Simulation summary

BN (F-43m), O on N's site next to a vacancy of B, charge -1, spin 1/2, about Cs symmetry
functional: r2SCAN on HSE06 geometries
net spin magnetization summed over all B sites: -0.02 electrons
net spin magnetization summed over all N sites: 1.02 electrons
net spin magnetization summed over all O sites: 0.00 electrons

MgO (Fm-3m), B on Mg's site next to N on O's site, charge +1, spin 1/2, about Cs symmetry
functional: DD-PBE0 on HSE06 geometries
remark: this charge is never the stable one
net spin magnetization summed over all B sites: -0.01 electrons
net spin magnetization summed over all Mg sites: 0.04 electrons
net spin magnetization summed over all N sites: 0.78 electrons
net spin magnetization summed over all O sites: 0.19 electrons